Calculated properties

| Compound | Symmetry | Functional | Remark | Result |
|---|---|---|---|---|
| HfS$_4$Sn | P2$_1$/c | DFT (PBE) | doubtful: the gap is so narrow that the bands may be inverted | electron effective mass 0.57 m_0 |
| AgCoO2 | R-3m | MACE-MPA-0 (machine-learned potential) | - | V/N 11.0 Å³ per atom |